First-principles data

Formula, Space group, Theory, Result
Ba3Mo2O2(PO4)4, "P-1, No. 2", r²SCAN+U, mean Bader basin volume V_Bader of Ba 24.9 Å^3; mean Bader basin volume V_Bader of Mo 9.6 Å^3; mean Bader basin volume V_Bader of P 2.8 Å^3; mean Bader basin volume V_Bader of O 15.9 Å^3
Ba2FeMoO6, Immm, r²SCAN+U, mean Bader basin volume V_Bader of Ba 21.2 Å^3; mean Bader basin volume V_Bader of Fe 9.1 Å^3; mean Bader basin volume V_Bader of Mo 8.3 Å^3; mean Bader basin volume V_Bader of O 12.5 Å^3
HfZr3Pd4, "Pm, No. 6", DFT (r2SCAN), mean Bader basin volume V_Bader of Hf 14.7 Å^3; mean Bader basin volume V_Bader of Zr 14.7 Å^3; mean Bader basin volume V_Bader of Pd 23.0 Å^3
Na5TlBr6, "C2/m, No. 12", r²SCAN+rVV10, mean Bader basin volume V_Bader of Na 9.8 Å^3; mean Bader basin volume V_Bader of Tl 30.3 Å^3; mean Bader basin volume V_Bader of Br 42.0 Å^3
Ni3Pd3Ge2Si, P-62m, DFT (r2SCAN), mean Bader basin volume V_Bader of Ni 11.3 Å^3; mean Bader basin volume V_Bader of Pd 15.8 Å^3; mean Bader basin volume V_Bader of Ge 13.0 Å^3; mean Bader basin volume V_Bader of Si 10.3 Å^3
MoCr2, "Fd-3m, No. 227", DFT (r2SCAN), mean Bader basin volume V_Bader of Mo 15.8 Å^3; mean Bader basin volume V_Bader of Cr 11.5 Å^3
C5H9N3S, "P-1, No. 2", r²SCAN+rVV10, mean Bader basin volume V_Bader of C 9.7 Å^3; mean Bader basin volume V_Bader of H 5.7 Å^3; mean Bader basin volume V_Bader of N 14.0 Å^3; mean Bader basin volume V_Bader of S 32.2 Å^3
Sc2MgIn5, Amm2, DFT (r2SCAN), mean Bader basin volume V_Bader of Sc 13.7 Å^3; mean Bader basin volume V_Bader of Mg 7.9 Å^3; mean Bader basin volume V_Bader of In 28.9 Å^3
K3Sr2UTe6, "C2/m, No. 12", r²SCAN+rVV10, mean Bader basin volume V_Bader of K 22.8 Å^3; mean Bader basin volume V_Bader of Sr 20.6 Å^3; mean Bader basin volume V_Bader of U 22.2 Å^3; mean Bader basin volume V_Bader of Te 53.6 Å^3
MgHf3Pd4, P4/mmm, DFT (r2SCAN), mean Bader basin volume V_Bader of Mg 5.8 Å^3; mean Bader basin volume V_Bader of Hf 14.0 Å^3; mean Bader basin volume V_Bader of Pd 23.5 Å^3
CoZnGe, P42/mmc, DFT (r2SCAN), mean Bader basin volume V_Bader of Co 11.9 Å^3; mean Bader basin volume V_Bader of Zn 13.2 Å^3; mean Bader basin volume V_Bader of Ge 18.0 Å^3
SrScAsH2, Cmcm, DFT (r2SCAN), mean Bader basin volume V_Bader of Sr 18.6 Å^3; mean Bader basin volume V_Bader of Sc 11.0 Å^3; mean Bader basin volume V_Bader of As 33.7 Å^3; mean Bader basin volume V_Bader of H 11.0 Å^3
V5Ru6Ga, "Cmmm, No. 65", DFT (r2SCAN), mean Bader basin volume V_Bader of V 9.2 Å^3; mean Bader basin volume V_Bader of Ru 17.2 Å^3; mean Bader basin volume V_Bader of Ga 11.1 Å^3
Ni2HfSb, P63/mmc, DFT (r2SCAN), mean Bader basin volume V_Bader of Ni 13.9 Å^3; mean Bader basin volume V_Bader of Hf 13.7 Å^3; mean Bader basin volume V_Bader of Sb 20.9 Å^3
Au2AlSn2, "Cmc21, No. 36", DFT (r2SCAN), mean Bader basin volume V_Bader of Au 29.4 Å^3; mean Bader basin volume V_Bader of Al 9.8 Å^3; mean Bader basin volume V_Bader of Sn 25.6 Å^3
MoFe2Rh5, I4/mmm, DFT (r2SCAN), mean Bader basin volume V_Bader of Mo 12.6 Å^3; mean Bader basin volume V_Bader of Fe 10.4 Å^3; mean Bader basin volume V_Bader of Rh 15.1 Å^3
ScRu2Ga, "P4/mmm, No. 123", DFT (r2SCAN), mean Bader basin volume V_Bader of Sc 9.2 Å^3; mean Bader basin volume V_Bader of Ru 18.4 Å^3; mean Bader basin volume V_Bader of Ga 12.9 Å^3
Rb6OTe2, "P-3m1, No. 164", r²SCAN+rVV10, mean Bader basin volume V_Bader of Rb 29.7 Å^3; mean Bader basin volume V_Bader of O 20.8 Å^3; mean Bader basin volume V_Bader of Te 62.0 Å^3
La2AuSn2, "C2/m, No. 12", DFT (r2SCAN), mean Bader basin volume V_Bader of La 25.3 Å^3; mean Bader basin volume V_Bader of Au 28.2 Å^3; mean Bader basin volume V_Bader of Sn 31.2 Å^3
HfCo4Ni, "F-43m, No. 216", DFT (r2SCAN), mean Bader basin volume V_Bader of Hf 12.7 Å^3; mean Bader basin volume V_Bader of Co 12.1 Å^3; mean Bader basin volume V_Bader of Ni 13.2 Å^3
Cs2ThBr4Cl2, "C2/m, No. 12", r²SCAN+rVV10, mean Bader basin volume V_Bader of Cs 39.4 Å^3; mean Bader basin volume V_Bader of Th 20.4 Å^3; mean Bader basin volume V_Bader of Br 40.2 Å^3; mean Bader basin volume V_Bader of Cl 34.8 Å^3
Ba6PS2I3, "C2/m, No. 12", r²SCAN+rVV10, mean Bader basin volume V_Bader of Ba 29.9 Å^3; mean Bader basin volume V_Bader of P 42.8 Å^3; mean Bader basin volume V_Bader of S 37.4 Å^3; mean Bader basin volume V_Bader of I 51.1 Å^3
Pb2MgSnCl8, "P2/m, No. 10", r²SCAN+rVV10, mean Bader basin volume V_Bader of Pb 24.0 Å^3; mean Bader basin volume V_Bader of Mg 5.7 Å^3; mean Bader basin volume V_Bader of Sn 23.0 Å^3; mean Bader basin volume V_Bader of Cl 32.6 Å^3
C8H9NO3, "P21, No. 4", r²SCAN+rVV10, mean Bader basin volume V_Bader of C 9.1 Å^3; mean Bader basin volume V_Bader of H 4.8 Å^3; mean Bader basin volume V_Bader of O 15.7 Å^3; mean Bader basin volume V_Bader of N 22.6 Å^3